Calculated properties

When the band of the antisymmetric deformation of SiH3 bonded to O (2 modes per cell) at the reacting site after the step O-H* + SiH3(NiPr2) → O-SiH3* + HNiPr2 on a-SiO2 (4.1 OH/nm²) (1.5 nm² cell) is calculated with PBEsol (remark: not checked against measurements; one small patch, and a learned potential made the glass; the product may have lower forms), the out-of-plane IR intensity per cell is 38 km/mol.